Relaxed structures from a DFT study of interstitial Ni at the Ga core of the Frank partial of vacancy type in GaAs (F-43m)

They can include metastable forms and reference structures, such as a clean host or a free molecule. Learned potentials proposed many of the starting structures, and made any amorphous part.

The defect in the dipole's cell (As308Ga308Ni, charge -2), relaxed in r2SCAN:
617
Lattice="21.3215 -21.2769 -1.8854 20.0624 21.2769 1.9412 0 0 16.0337" pbc="T T T"
As 23.981 -11.872 0.049
Ga 26.302 -11.032 0.028
As 26.301 -8.569 0.031
Ga 28.548 -7.594 0.009
As 33.08 -7.448 0.034
Ga 7.865 -6.64 0.043
As 28.526 -5.18 0.029
Ga 24.01 -4.535 0.042
As 7.91 -4.175 0.035
As 35.29 -3.729 0.048
Ga 10.276 -3.617 -0.037
Ga 3.358 -2.963 0.029
Ga 29.668 -1.68 0.006
As 3.497 -0.478 0.042
As 37.718 -0.349 0.046
As 19.112 -18.339 0.088
Ga 21.5 -17.578 0.091
As 21.59 -15.114 0.07
Ga 23.952 -14.339 0.06
Ga 16.955 -14.097 0.075
As 17.008 -11.633 0.068
Ga 19.355 -10.946 0.062
Ga 12.43 -10.409 0.074
As 19.384 -8.497 0.06
As 12.446 -7.957 0.085
Ga 21.707 -7.753 0.051
Ga 14.813 -7.393 0.056
Ga 35.278 -6.255 0.055
As 21.711 -5.309 0.051
As 14.844 -4.964 0.057
Ga 17.187 -4.328 0.065
Ga 30.588 -3.886 0.052
Ga 37.644 -2.847 0.055
As 24.055 -2.103 0.058
As 17.229 -1.909 0.087
Ga 19.541 -1.173 0.069
Ga 26.314 -1.232 0.062
Ga 12.679 -0.602 0.088
Ga 14.935 2.118 0.21
As 12.58 1.734 0.858
Ga 9.48 7.575 1.804
As 7.372 6.178 1.935
As 14.083 7.657 1.923
As 9.543 10.036 1.877
As 16.307 11.028 1.949
Ga 11.691 11.342 1.916
Ga 27.473 -14.294 2.031
As 27.487 -11.786 2.037
Ga 29.693 -10.612 2.014
As 29.768 -8.152 2.031
Ga 25.163 -7.755 2.04
Ga 31.9 -6.788 2.046
As 25.161 -5.302 2.041
Ga 27.419 -4.357 2.031
As 4.499 -3.851 2.033
As 27.744 -1.929 2.021
As 7.149 -0.684 2.041
As 34.103 -0.303 2.043
Ga 4.812 0.304 2.027
Ga 38.959 0.457 2.048
As 4.976 2.807 2.004
As 32.169 3.493 2.025
Ga 7.388 3.602 2.007
Ga 34.555 4.043 2.023
As 25.292 4.364 2.03
As 18.527 4.523 2.047
Ga 27.646 4.901 2.008
Ga 20.813 5.302 2.03
As 34.659 6.526 2.012
As 27.725 7.339 1.999
As 20.84 7.741 1.996
Ga 30.1 7.857 2.008
Ga 23.153 8.477 1.999
Ga 16.324 8.583 1.967
As 30.125 10.309 1.998
As 23.186 10.919 1.983
Ga 25.527 11.597 1.988
Ga 18.609 11.866 1.966
As 25.564 14.043 1.978
As 18.639 14.323 1.955
Ga 20.979 15.102 1.967
As 21.049 17.561 1.957
As 22.684 -18.409 2.097
Ga 17.947 -17.486 2.092
As 25.128 -15.154 2.065
As 18.07 -15.007 2.079
Ga 20.434 -14.275 2.076
As 20.489 -11.81 2.066
As 13.55 -11.336 2.069
Ga 22.828 -11.042 2.055
Ga 15.903 -10.716 2.072
As 22.851 -8.582 2.052
As 15.924 -8.268 2.072
As 8.958 -7.58 2.051
Ga 18.271 -7.622 2.065
Ga 11.307 -6.972 2.058
As 18.293 -5.186 2.069
As 11.323 -4.496 2.06
Ga 20.607 -4.454 2.059
As 31.914 -4.286 2.05
Ga 13.729 -4.117 2.063
Ga 6.885 -3.181 2.051
Ga 34.064 -2.941 2.05
As 20.661 -2.017 2.068
As 13.693 -1.724 2.069
Ga 22.96 -1.247 2.063
Ga 16.065 -1.073 2.079
Ga 31.951 1.012 2.09
As 22.963 1.181 2.055
As 16.239 1.319 2.089
Ga 25.265 1.962 2.059
Ga 18.504 2.093 2.062
Ga 13.973 5.259 2.13
As 11.554 4.754 2.516
As 12.732 1.49 3.379
As 10.851 6.886 3.681
Ga 12.896 8.281 3.912
As 12.896 10.717 3.927
As 15.153 14.253 3.945
As 17.508 17.6 3.947
As 19.97 20.874 3.945
Ga 26.29 -11.037 4.042
As 26.292 -8.575 4.046
As 12.449 -7.942 4.042
Ga 28.524 -7.573 4.027
As 33.085 -7.463 4.048
As 28.506 -5.174 4.037
Ga 24.016 -4.538 4.049
Ga 30.565 -3.871 4.038
Ga 3.354 -2.966 4.028
Ga 29.537 -1.696 3.991
Ga 26.371 -1.244 4.033
As 3.494 -0.483 4.001
Ga 1.163 0.394 3.993
As 30.54 0.501 4.039
Ga 35.38 0.525 4.043
As 26.393 1.142 4.05
Ga 15.018 2.118 4.024
As 8.555 2.605 4.041
As 35.626 3.056 4.032
Ga 3.758 3.643 3.99
As 28.737 4.113 4.042
As 21.906 4.454 4.041
Ga 31.125 4.482 4.042
Ga 24.212 5.195 4.049
Ga 17.415 5.346 4.049
As 31.212 6.938 4.018
Ga 33.577 7.483 4.018
As 24.267 7.622 4.005
As 17.43 7.781 3.992
Ga 26.609 8.262 3.985
Ga 19.724 8.585 4
As 26.643 10.696 3.985
As 19.745 11.033 3.977
Ga 29.016 11.242 3.997
Ga 15.133 11.773 3.954
Ga 22.07 11.792 3.985
As 22.119 14.247 3.974
Ga 24.472 14.957 3.984
Ga 17.469 15.13 3.957
Ga 19.875 18.398 3.955
As 19.115 -18.341 4.099
Ga 21.504 -17.584 4.102
As 21.59 -15.119 4.083
Ga 23.951 -14.345 4.072
Ga 16.95 -14.104 4.08
As 23.973 -11.877 4.061
As 17.007 -11.64 4.073
Ga 19.355 -10.948 4.07
Ga 12.437 -10.393 4.057
As 19.385 -8.498 4.067
Ga 21.71 -7.754 4.059
Ga 14.813 -7.372 4.082
Ga 7.865 -6.653 4.06
Ga 35.281 -6.26 4.059
As 21.714 -5.309 4.06
As 14.835 -4.938 4.091
Ga 17.184 -4.324 4.074
As 7.904 -4.191 4.064
As 35.293 -3.733 4.052
Ga 37.646 -2.849 4.063
As 24.094 -2.104 4.056
As 17.228 -1.906 4.066
Ga 19.537 -1.165 4.061
Ga 12.685 -0.795 4.127
As 37.723 -0.35 4.054
Ga 8.235 0.099 4.147
As 19.542 1.265 4.094
Ga 21.839 2.02 4.057
As 15.155 4.511 4.092
Ga 10.27 -3.657 4.164
Ga 11.035 3.102 4.244
As 10.336 -1.246 4.806
Ga 28.611 1.823 4.799
Ga 9.561 7.343 5.796
As 9.604 9.894 5.838
As 7.354 6.145 5.901
As 13.993 7.535 5.949
Ga 11.691 11.319 5.928
Ga 27.507 -14.314 6.048
As 27.497 -11.802 6.036
Ga 29.725 -10.657 5.962
As 29.78 -8.176 6.008
Ga 31.899 -6.775 6.041
Ga 27.42 -4.365 6.048
As 31.897 -4.259 6.045
As 4.469 -3.862 6.04
As 27.749 -1.937 6.049
As 34.137 -0.327 6.047
Ga 4.669 0.327 6.025
Ga 31.941 0.874 6.038
Ga 25.218 1.906 6.041
As 4.956 2.812 5.995
As 32.159 3.414 6.028
Ga 7.381 3.597 6.016
Ga 34.531 4.029 6.032
As 25.337 4.337 6.03
Ga 27.666 5.055 6.025
Ga 20.796 5.294 6.045
As 34.653 6.514 6.023
As 27.71 7.452 6.013
As 20.851 7.735 6.001
Ga 30.105 7.884 6.014
Ga 16.243 8.52 5.989
Ga 23.161 8.482 6.005
As 30.133 10.333 6.007
As 23.187 10.92 5.991
As 16.284 10.984 5.966
Ga 25.533 11.574 5.997
Ga 18.589 11.845 5.978
As 25.566 14.026 5.99
As 18.63 14.308 5.965
Ga 20.97 15.094 5.974
As 21.044 17.556 5.962
As 22.695 -18.408 6.111
Ga 17.945 -17.484 6.098
As 25.145 -15.153 6.076
As 18.067 -15.006 6.087
Ga 20.43 -14.274 6.083
As 20.486 -11.809 6.075
As 13.54 -11.317 6.075
Ga 22.824 -11.041 6.066
Ga 15.902 -10.729 6.077
As 22.849 -8.581 6.063
As 15.927 -8.286 6.074
Ga 25.159 -7.754 6.051
As 8.973 -7.586 6.065
Ga 18.271 -7.626 6.073
Ga 11.356 -7.097 6.074
As 25.159 -5.302 6.054
As 18.29 -5.191 6.075
As 11.406 -4.674 6.08
Ga 20.604 -4.458 6.065
Ga 13.738 -4.014 6.097
Ga 6.836 -3.178 6.055
Ga 34.077 -2.947 6.053
As 20.65 -2.024 6.067
As 13.837 -1.572 6.136
Ga 22.963 -1.257 6.057
Ga 16.181 -1.032 6.084
As 6.915 -0.66 6.078
Ga 38.973 0.454 6.058
As 22.935 1.17 6.052
As 16.037 1.37 6.128
Ga 18.365 2.111 6.079
As 18.497 4.537 6.072
Ga 13.881 5.085 6.08
As 12.095 3.449 6.387
As 10.36 -1.193 7.341
Ga 28.611 1.825 7.275
As 10.707 6.897 7.854
Ga 12.819 8.228 7.939
As 12.885 10.681 7.937
Ga 26.301 -11.037 8.047
As 26.299 -8.576 8.05
Ga 28.546 -7.604 8.028
As 33.081 -7.451 8.046
As 28.519 -5.195 8.043
Ga 10.275 -3.617 7.98
Ga 3.358 -2.963 8.046
Ga 8.295 0.211 7.976
Ga 1.167 0.395 8.034
As 30.539 0.5 8.035
As 26.393 1.15 8.035
As 19.549 1.259 8.049
Ga 21.843 2.018 8.05
As 8.596 2.823 8.032
As 35.627 3.054 8.034
Ga 3.778 3.643 8.002
As 28.736 4.119 8.014
As 21.914 4.452 8.041
Ga 31.126 4.484 8.011
Ga 24.218 5.193 8.012
As 31.212 6.94 8.016
Ga 33.574 7.497 8.021
As 24.264 7.621 8.014
As 17.442 7.78 7.988
Ga 26.607 8.26 8.037
Ga 19.733 8.582 7.996
As 26.639 10.693 8.015
As 19.748 11.03 7.983
Ga 29.01 11.24 8.013
Ga 15.111 11.772 7.96
Ga 22.071 11.789 7.992
As 22.111 14.242 7.981
As 15.151 14.256 7.953
Ga 24.461 14.949 7.987
Ga 17.467 15.134 7.965
As 17.514 17.605 7.955
Ga 19.884 18.403 7.966
As 20 20.879 7.956
As 19.111 -18.339 8.104
Ga 21.5 -17.579 8.107
As 21.59 -15.116 8.087
Ga 23.951 -14.341 8.077
Ga 16.955 -14.097 8.092
As 23.979 -11.875 8.066
As 17.008 -11.633 8.085
Ga 19.355 -10.946 8.079
Ga 12.43 -10.409 8.091
As 19.385 -8.496 8.077
As 12.446 -7.957 8.102
Ga 21.709 -7.752 8.068
Ga 14.813 -7.393 8.073
Ga 7.865 -6.64 8.061
Ga 35.279 -6.256 8.07
As 21.712 -5.306 8.069
As 14.844 -4.964 8.074
Ga 24.013 -4.536 8.058
Ga 17.187 -4.327 8.081
As 7.91 -4.175 8.053
Ga 30.569 -3.875 8.054
As 35.294 -3.731 8.061
Ga 37.647 -2.848 8.07
As 24.093 -2.102 8.057
As 17.226 -1.909 8.101
Ga 29.54 -1.7 8.068
Ga 19.536 -1.172 8.078
Ga 26.369 -1.236 8.053
Ga 12.677 -0.603 8.105
As 3.498 -0.478 8.059
As 37.723 -0.35 8.061
Ga 35.381 0.524 8.051
Ga 10.669 4.404 8.127
As 15.1 4.522 8.12
Ga 17.373 5.349 8.082
Ga 14.936 2.118 8.227
As 12.582 1.734 8.871
Ga 9.48 7.576 9.822
As 14.084 7.657 9.941
As 9.542 10.037 9.895
Ga 11.691 11.34 9.93
Ga 27.472 -14.294 10.05
Ga 29.693 -10.613 10.035
Ga 27.42 -4.358 10.043
As 31.918 -4.288 10.042
As 4.499 -3.85 10.05
Ga 4.811 0.304 10.045
Ga 31.953 1.009 9.984
Ga 25.265 1.962 10.03
As 4.975 2.807 10.021
As 32.169 3.491 10.029
Ga 7.388 3.603 10.024
Ga 34.555 4.042 10.036
As 25.292 4.365 10.036
Ga 27.645 4.901 10.048
Ga 20.813 5.302 10.044
As 7.372 6.178 9.953
As 34.658 6.525 10.027
As 27.724 7.339 10.028
As 20.84 7.741 10.013
Ga 30.1 7.856 10.023
Ga 23.153 8.477 10.016
Ga 16.325 8.583 9.984
As 30.125 10.309 10.015
As 23.186 10.919 10.001
As 16.307 11.027 9.966
Ga 25.527 11.597 10.006
Ga 18.609 11.865 9.983
As 25.564 14.043 9.995
As 18.64 14.323 9.972
Ga 20.979 15.102 9.984
As 21.05 17.561 9.975
As 22.684 -18.409 10.114
Ga 17.947 -17.486 10.108
As 25.128 -15.154 10.082
As 18.07 -15.007 10.096
Ga 20.434 -14.275 10.093
As 20.488 -11.81 10.083
As 27.487 -11.787 10.056
As 13.547 -11.342 10.085
Ga 22.828 -11.042 10.072
Ga 15.9 -10.719 10.088
As 22.851 -8.582 10.07
As 15.923 -8.27 10.089
As 29.768 -8.152 10.05
Ga 25.163 -7.755 10.057
As 8.958 -7.581 10.068
Ga 18.27 -7.623 10.082
Ga 11.306 -6.972 10.076
Ga 31.901 -6.789 10.055
As 25.161 -5.302 10.06
As 18.292 -5.187 10.086
As 11.323 -4.496 10.078
Ga 20.606 -4.454 10.075
Ga 13.728 -4.117 10.08
Ga 6.885 -3.181 10.068
Ga 34.066 -2.942 10.059
As 20.66 -2.017 10.07
As 27.744 -1.93 10.06
As 13.693 -1.724 10.086
Ga 22.959 -1.247 10.051
Ga 16.065 -1.073 10.095
As 7.149 -0.684 10.059
As 34.105 -0.304 10.051
Ga 38.959 0.457 10.065
As 22.962 1.181 10.053
As 16.24 1.318 10.106
Ga 18.505 2.093 10.076
As 18.527 4.523 10.063
Ga 13.973 5.259 10.146
As 11.554 4.756 10.529
As 12.733 1.491 11.394
As 10.851 6.886 11.698
Ga 12.895 8.282 11.929
As 12.896 10.717 11.942
Ga 28.526 -7.563 12.047
Ga 30.588 -3.881 12.036
Ga 3.354 -2.966 12.045
Ga 26.315 -1.242 12.027
As 3.493 -0.483 12.018
Ga 1.162 0.394 12.011
As 30.593 0.557 12.019
As 26.338 1.144 12.037
Ga 15.02 2.118 12.04
As 35.626 3.057 12.047
Ga 3.757 3.643 12.007
As 31.205 6.925 12.031
Ga 33.572 7.477 12.033
As 24.267 7.618 12.02
As 17.43 7.78 12.009
Ga 26.608 8.265 12.006
Ga 19.724 8.584 12.018
As 26.642 10.698 12.004
As 19.745 11.032 11.995
Ga 29.016 11.24 12.014
Ga 15.133 11.773 11.971
Ga 22.07 11.791 12.002
As 22.118 14.246 11.992
As 15.154 14.253 11.961
Ga 24.471 14.958 12.001
Ga 17.469 15.13 11.974
As 17.508 17.601 11.965
Ga 19.875 18.398 11.973
As 19.97 20.874 11.962
As 19.114 -18.34 12.116
Ga 21.503 -17.583 12.119
As 21.591 -15.118 12.099
Ga 23.951 -14.344 12.09
Ga 16.952 -14.101 12.097
As 23.974 -11.875 12.078
As 17.007 -11.638 12.09
Ga 26.291 -11.033 12.06
Ga 19.355 -10.947 12.087
Ga 12.435 -10.397 12.074
As 26.294 -8.568 12.064
As 19.384 -8.499 12.084
As 12.448 -7.945 12.058
Ga 21.708 -7.755 12.076
As 33.085 -7.462 12.061
Ga 14.811 -7.374 12.099
Ga 7.865 -6.653 12.077
Ga 35.281 -6.259 12.074
As 21.713 -5.311 12.077
As 28.517 -5.16 12.051
As 14.834 -4.939 12.108
Ga 24.012 -4.537 12.065
Ga 17.183 -4.325 12.091
As 7.904 -4.192 12.081
As 35.291 -3.732 12.067
Ga 37.644 -2.847 12.079
As 24.054 -2.106 12.054
As 17.23 -1.907 12.081
Ga 29.667 -1.677 12.062
Ga 19.541 -1.167 12.071
Ga 12.688 -0.794 12.144
As 37.718 -0.349 12.069
Ga 35.374 0.528 12.058
As 19.545 1.264 12.107
Ga 21.843 2.017 12.065
As 8.556 2.605 12.057
As 28.735 4.075 12.082
As 15.155 4.511 12.109
As 21.903 4.451 12.055
Ga 31.122 4.467 12.055
Ga 24.209 5.189 12.059
Ga 17.416 5.345 12.066
Ga 10.27 -3.657 12.182
Ga 8.235 0.1 12.165
Ga 11.035 3.105 12.256
As 10.338 -1.245 12.824
Ga 28.56 1.761 12.78
Ga 9.561 7.343 13.814
As 7.354 6.144 13.919
As 9.605 9.894 13.856
Ga 11.691 11.321 13.943
Ga 29.725 -10.656 13.979
As 29.781 -8.175 14.025
Ga 4.668 0.327 14.042
As 4.956 2.812 14.012
As 32.171 3.437 14.046
Ga 7.381 3.597 14.033
Ga 34.544 4.036 14.049
As 25.327 4.335 14.047
Ga 27.656 5.045 14.042
As 34.656 6.519 14.04
As 27.709 7.443 14.03
As 13.991 7.537 13.966
As 20.851 7.732 14.018
Ga 30.104 7.875 14.031
Ga 16.242 8.52 14.006
Ga 23.161 8.477 14.022
As 30.131 10.326 14.023
As 23.187 10.916 14.008
As 16.283 10.985 13.984
Ga 25.531 11.577 14.014
Ga 18.589 11.845 13.996
As 25.565 14.027 14.007
As 18.629 14.308 13.983
Ga 20.969 15.094 13.991
As 21.043 17.556 13.98
As 22.695 -18.407 14.128
Ga 17.946 -17.484 14.116
As 25.145 -15.153 14.093
As 18.069 -15.004 14.104
Ga 20.431 -14.271 14.1
Ga 27.507 -14.314 14.065
As 20.489 -11.806 14.092
As 27.498 -11.8 14.053
As 13.537 -11.322 14.092
Ga 22.828 -11.035 14.082
Ga 15.899 -10.732 14.094
As 22.854 -8.573 14.08
As 15.925 -8.289 14.091
Ga 25.165 -7.735 14.068
As 8.973 -7.588 14.082
Ga 18.269 -7.628 14.09
Ga 11.356 -7.098 14.09
Ga 31.902 -6.781 14.057
As 25.177 -5.275 14.07
As 18.288 -5.194 14.092
As 11.406 -4.674 14.096
Ga 20.601 -4.461 14.081
Ga 27.453 -4.336 14.063
As 31.9 -4.271 14.061
Ga 13.739 -4.013 14.114
As 4.469 -3.862 14.057
Ga 6.836 -3.178 14.072
Ga 34.072 -2.956 14.07
As 20.641 -2.026 14.084
As 27.582 -1.864 14.063
Ga 22.95 -1.26 14.074
Ga 16.186 -1.033 14.101
As 6.915 -0.66 14.095
Ni 29.317 -0.331 14.056
As 34.138 -0.33 14.064
Ga 38.968 0.454 14.075
Ga 31.974 0.914 14.054
As 22.923 1.167 14.069
As 16.04 1.369 14.145
Ga 25.204 1.907 14.059
Ga 18.37 2.108 14.096
As 18.498 4.534 14.09
Ga 13.882 5.088 14.096
Ga 20.797 5.29 14.062
As 13.84 -1.571 14.153
As 12.095 3.453 14.399
Ga 28.559 1.761 15.33
As 10.361 -1.193 15.357
As 10.707 6.893 15.871
Ga 8.294 0.211 15.992
As 8.596 2.822 16.048
Ga 3.778 3.644 16.019
As 28.734 4.08 16.007
Ga 31.122 4.47 16.033
Ga 24.215 5.187 16.036
As 31.205 6.928 16.036
Ga 33.568 7.49 16.04
As 24.264 7.616 16.032
As 17.441 7.779 16.005
Ga 12.817 8.229 15.957
Ga 19.733 8.581 16.012
As 12.882 10.684 15.954
As 26.639 10.694 16.029
As 19.747 11.029 16
Ga 29.011 11.237 16.029
Ga 15.109 11.773 15.977
Ga 22.07 11.788 16.008
As 22.111 14.241 15.998
As 15.149 14.257 15.971
Ga 24.46 14.949 16.004
Ga 17.465 15.136 15.982
As 17.511 17.606 15.973
Ga 19.881 18.404 15.983
As 19.996 20.879 15.973
Ga 1.166 0.395 16.05
Ga 35.374 0.526 16.072
As 30.593 0.559 16.089
As 26.338 1.151 16.082
As 19.551 1.258 16.07
Ga 21.847 2.015 16.076
As 35.627 3.056 16.054
Ga 10.67 4.401 16.145
As 21.912 4.449 16.061
As 15.098 4.522 16.136
Ga 17.372 5.347 16.099
Ga 26.606 8.262 16.05
